Within r²SCAN+rVV10 with HSE06 band edges, 1L-HfS₂/TiN (100) (remark: this method failed a lab check: a barrier's change between two contacts, against spectra) is found to have an n-type barrier height of 0.234 eV and a p-type barrier height of 1.819 eV.
a hexagonal Sc₅Si₃ (101̄0) contact to tetragonal CuAlS₂ (101) was studied in r²SCAN+rVV10 with HSE06 band edges (remark: this method failed a lab check: a barrier's change between two metals on one substrate), where its n-type barrier height equals 1.29 eV and its p-type barrier height equals 1.85 eV.
I4/mcm CuAl2(101) on Fm-3m ScN(100) was studied in r²SCAN+rVV10, where its closest atomic contact across the interface equals 1.90 Å and its interfacial dipole shift equals 1.59 eV.
crystalline Ta₃HfN₄ in contact with a-ZrO₂, interfacial oxygen 4.5 nm⁻² was studied in r²SCAN with HSE06 band edges (remark: a learned potential made the glass; doubtful), where its p-type barrier height equals 3.768 eV.
the tetragonal WSi₂ (101)/lorándite TlAsS₂ (001) interface was studied in r²SCAN+rVV10, where its closest atomic contact across the interface equals 2.13 Å and its interfacial dipole shift equals 1.14 eV.
the rhombohedral LaSb₅O₁₂ (101̄1)/trigonal SrZn₂P₂ (0001) heterojunction was studied in r²SCAN+rVV10 with HSE06 band edges, where its valence band offset (LaSb₅O₁₂ relative to SrZn₂P₂) equals -2.80 eV and its conduction band offset (LaSb₅O₁₂ relative to SrZn₂P₂) equals 0.46 eV.
Within r²SCAN with HSE06 band edges, the ReO₃/Si (001) metal-semiconductor junction (remark: this method failed its lab check) is found to have an n-type barrier height of 0.35 eV and a p-type barrier height of 0.77 eV.
Within dielectric-dependent PBE0, GaN with an a-Al₂Zn₂O₅ overlayer (remark: a learned potential made the glass) is found to have a calculated Eg (insulator) of 5.299 eV.
the Nb₂AlC/SiGe (110) metal-semiconductor junction was studied in r²SCAN with HSE06 band edges (remark: this method failed its lab check), where its n-type barrier height equals 0.51 eV and its p-type barrier height equals 0.52 eV.
Within r²SCAN+rVV10, the cubic HoTe (100)/cubic Cu₃Au (100) interface is found to have a work of interfacial separation of 1.58 J m-2, a closest atomic contact across the interface of 2.64 Å and an interfacial contact potential of -1.40 eV.
Within HSE06 with spin–orbit coupling, the Cd₀.₅Hg₀.₅Se/Cd₀.₇₅Zn₀.₂₅Se heterojunction on ZnTe(001) is found to have a conduction band offset (Cd0.75Zn0.25Se relative to Cd0.5Hg0.5Se) of 0.702 eV, a valence band offset (Cd0.5Hg0.5Se relative to Cd0.75Zn0.25Se) of 0.263 eV, a calculated band gap Eg of Cd0.5Hg0.5Se of 0.504 eV and a calculated band gap Eg of Cd0.75Zn0.25Se of 1.469 eV.
Within r2SCAN meta-GGA, crystalline IrRe in contact with a-Al₂O₃, interfacial oxygen 4.5 nm⁻² (remark: a learned potential made the glass; this method failed its lab check) is found to have an effective metal work function of 5.716 eV.
Within r²SCAN+rVV10, P21/m Nb2Se3(10-1) on P21 HfZrO4(001) [ferroelectric hafnia (100)] is found to have a closest atomic contact across the interface of 2.15 Å and an interfacial dipole shift of -0.07 eV.
the α-Pt₂Si (112)/hexagonal Li₃P (0001) interface was studied in r²SCAN+rVV10 (remark: this method failed a lab check: work of separation), where its work of interfacial separation equals 1.46 J m-2.
Within HSE06 with spin–orbit coupling, AlAs0.8125P0.1875/AlAs on GaAs(001) is found to have a conduction band offset (AlAs relative to AlAs₀.₈₁₂₅P₀.₁₈₇₅) of 0.090 eV, a valence band offset (AlAs₀.₈₁₂₅P₀.₁₈₇₅ relative to AlAs) of -0.078 eV, a calculated band gap Eg of AlAs₀.₈₁₂₅P₀.₁₈₇₅ of 1.959 eV and a calculated band gap Eg of AlAs of 1.971 eV.
Within r²SCAN+rVV10, the cubic ScPd₃ (110)/cubic ZrOS (110) interface is found to have a closest atomic contact across the interface of 2.36 Å and an interfacial dipole shift of -0.01 eV.
Within r²SCAN+rVV10, the tetragonal LaOF (101)/cubic Ir (111) interface (remark: this method missed its lab check) is found to have a bulk static dielectric constant of the film material along the film normal of 13.5 and an optical dielectric constant of the film's bulk crystal along the film normal of 3.42.
Within r²SCAN+rVV10, monolayer WSe₂ stacked on monolayer MoSeS is found to have an interfacial binding energy (Eb) of 17.61 meV/Å^2, a van der Waals gap of 3.455 Å and a dipole-induced potential step at the interface of -0.089 eV.
Within r²SCAN+rVV10, the tetragonal Co₂B (101)/orthorhombic AlGaN₂ (010) [wurtzite (10-10)] interface (remark: this method failed a lab check: work of separation) is found to have a work of interfacial separation of 2.77 J m-2.
1L-WSSe (S side down)/NbSe₂ was studied in r²SCAN+rVV10, where its unrelaxed interfacial cleavage energy equals 0.303 J m-2, its equilibrium interlayer distance deq equals 3.34 Å, its WF of the contact equals 5.754 eV and its vacuum level with the sheet relative to that without it equals -0.971 eV.
the hexagonal Cd (101̄0)/orthorhombic AuSn₄ (001) interface was studied in r²SCAN+rVV10, where its work of interfacial separation equals 1.16 J m-2, its closest atomic contact across the interface equals 2.83 Å and its interfacial contact potential equals -0.19 eV.
Within r²SCAN+rVV10 with HSE06 band edges, the cubic CsHgF₃ (110)/cubic ZnS (110) heterojunction is found to have a valence band offset (CsHgF₃ relative to ZnS) of -1.42 eV and a conduction band offset (CsHgF₃ relative to ZnS) of -2.49 eV.
the orthorhombic CaTiO₃ (001)/cubic GaAs (110) interface was studied in r²SCAN+rVV10, where its work of interfacial separation equals 1.24 J m-2, its closest atomic contact across the interface equals 1.97 Å and its interfacial dipole shift equals -1.74 eV.
Within r²SCAN with hybrid band edges, 4H-SiC with an a-Tm₀.₇B₀.₃O₁.₅ overlayer (remark: a learned potential made the glass; 4f levels left out) is found to have a valence band discontinuity (barrier for holes) of 2.368 eV.
Within r²SCAN+rVV10, the hexagonal WC (112̄0)/C15 YNi₂ (111) interface is found to have a work of interfacial separation of 3.98 J m-2, a closest atomic contact across the interface of 2.21 Å and an interfacial contact potential of 1.63 eV.
Within r²SCAN+rVV10, YB₆ (111) covered by Sn (100) is found to have a work of separation (WoS) of 0.95 J m-2, an effective work of adhesion min(W_sep, 2γ_metal) of 0.95 J m-2, a Young–Dupré contact angle of 53 deg and an interlayer distance at the interface of 2.26 Å.
PdCoO₂ (011̄1) covered by Pb (111) was studied in r²SCAN+rVV10 (remark: this method failed its lab check), where its work of separation (WoS) equals 1.65 J m-2, its effective work of adhesion min(W_sep, 2γ_metal) equals 0.93 J m-2 and its Young–Dupré contact angle equals 0 deg.
Within r²SCAN+rVV10 with HSE06 band edges, a hexagonal PdTe (0001) contact to triclinic CaGe₂O₅ (101̄) (remark: this method failed a lab check: a barrier's change between two metals on one substrate) is found to have an n-type barrier height of 2.25 eV and a p-type barrier height of 2.42 eV.
Nb₂O₅ (110) covered by Ir (111) was studied in r²SCAN+rVV10 with HSE06 band edges, where its n-type barrier height equals 1.50 eV.
crystalline Ru₃Tc in contact with a-HfO₂, interfacial oxygen 2 nm⁻² was studied in r2SCAN meta-GGA (remark: a learned potential made the glass; this method failed its lab check), where its effective metal work function equals 4.437 eV.
Within r²SCAN+rVV10, the tetragonal MoO₂ (001)/rhombohedral Sb₂TeSe₂ (0001) interface (remark: this method failed a lab check: work of separation) is found to have a work of interfacial separation of 0.64 J m-2.
Within r²SCAN+rVV10 with HSE06 band edges, the trigonal AgScSe₂ (101̄2)/tetragonal CuBSe₂ (110) heterojunction is found to have a valence band offset (AgScSe₂ relative to CuBSe₂) of 0.14 eV and a conduction band offset (AgScSe₂ relative to CuBSe₂) of -0.85 eV.